DFT results

LAK on r²SCAN geometries run on amorphous 2:3:1 indium-gallium-zinc oxide, In atom (bonded to 5 O; 2.68 Å from the defect) at interstitial H (charge -1; as a hydroxyl; nearest metals Zn at 2.4 Å, Ga at 2.6 Å, In at 2.7 Å, In at 2.8 Å and Ga at 3.0 Å) (remark: such values missed their lab check, which had only other elements; a learned potential made the glass; it may ionize in a larger cell; metals trap two of the electrons, and in HSE06 such forms are almost never as stable as charge +1) finished: quadrupole coupling C_Q of ¹¹⁵In = -185 MHz